Simulation summary

Q: What does GGA-PBEsol give for scandium aluminate in R3c (remark: doubtful)?
A: The mean electron effective mass is 2.71 m_e.

Task: estimate the LDA result for SbBN2 in P-3m1 (remark: doubtful).
Answer: mean electron effective mass 0.66 m_e

Task: estimate the PW91 result for ordered Sr0.5Ca0.5ZrO3 in Pmm2.
Answer: mean electron effective mass 0.64 m_e

Q: What does rev-vdW-DF2 give for CdTeMoO6 in P-421m ((001) biaxial strain, ε = -2.4%)?
A: The mean electron effective mass is 1.46 m_e.

Task: estimate the LDA result for realgar (AsS) in P21/c (+1.8% shear strain between [010] and [001]).
Answer: mean electron effective mass 0.79 m_e

Q: What does GLLB-SC give for zirconium silicate in Cmmm (pressurized to 6 GPa)?
A: The mean electron effective mass is 0.69 m_e.

When unstrained SiC (phase not stated) is measured, the electron mass is 0.6 m_e.
Task: estimate the GGA-PBEsol result for 10H-silicon carbide in P3m1 (+2% strain along [0001], no Poisson relaxation).
Answer: mean electron effective mass 0.49 m_e

Task: estimate the GFN1-xTB (tight binding) result for HfGeSi4N8 in I-4 (+1.5% uniaxial strain along [001]).
Answer: mean electron effective mass 1.14 m_e